First-principles data

Within rev-vdW-DF2, the dissociation of adsorbed cyclo[CH(O)CHCHCHCH] into adsorbed Cp and O on Ru(10-15) is found to have a breaking O-C bond distance at the TS of 1.80 Å, a ν‡ (magnitude of the imaginary frequency, fixed slab) of 358 cm^-1, a Q_ads^TS (Bader, net) of -0.92 e and a ZPE difference between transition state and initial state of -0.04 eV.